triclinic Fe7Co4Ga (No. 2), (12-1) slab by r2SCAN → workfunction 4.8 eV
tetragonal BeSiP2 (No. 122) by diffusion Monte Carlo on cohesion (with LDA's fixed nodes) → DMC atomization energy per atom 4.16 eV/atom
Sc2SiSe (I41/amd) by r²SCAN+rVV10 (remark: the crystal is unstable) → energy released on O2 uptake 13.10 eV per molecule
monoclinic Na2BeF4 (No. 14) by r2SCAN → magnetization M 0.0 μ_B/atom
monoclinic MgZn7O8 (No. 8) by HSE06 → calculated energy gap 2.8 eV
monoclinic Cs2AsTe3 (No. 14) by HSE06 → magnetization M 0.0 μ_B/atom
hexagonal V5Ge3B (No. 193) by r2SCAN → bulk elastic modulus 137 GPa
CsTe4 (P21/c) by r²SCAN+rVV10 → bulk elastic modulus 18 GPa